Simulation summary

GGA-PBEsol run on Mo2V3NbSi4 (Amm2) finished: volume = 13.8 Å³ per atom
MACE-MPA-0 (machine-learned potential) run on Zn2LaBaSi2 (P-3m1) finished: elastic constant C44 = 30.11 GPa, Poisson's ratio (Hill average) = 0.210, longitudinal speed of sound in a polycrystal = 4.297 km/s, transverse speed of sound in a polycrystal = 2.603 km/s, elastic Debye temperature = 293.3 K
GGA-PBEsol run on Cu2Ru3TaTi4 (R3m), (11-20)-oriented surface, 8.7 Å slab finished: density of states within about 0.2 eV of the Fermi level = 0.893 states/eV per atom
r2SCAN+SOC run on Ir2Mg4GeSi (P-6m2) (remark: doubtful: it includes the strain energy of another functional's geometry) finished: formation energy = -0.57 eV per atom